Calculated properties

When a missing O atom (VO) in low quartz (silicon(IV) oxide) (total magnetization (μB): 1 for q = +1, 0 for q = 0, metastable minimum for q = +1) is calculated with r2SCAN + one-dimensional multiphonon theory with HSE06 coupling (remark: one charge is never the lowest (negative U); from an extrapolated curve; such values missed their lab check badly, and real capture can be far faster), the direct multiphonon capture cross-section at 300 K (hole capture at charge 0) is 4.8e-17 cm².